Computed values

RPBE gives O_i at the (131) twin boundary in TiSi2 (C54) (areal solute density 1.37 atoms/nm², lattice parameters ordered a < b < c) (remark: not checked against measurements) a segregation energy at the most favorable site relative to the corresponding bulk TiSi2 site, negative if segregating of -1.07 eV.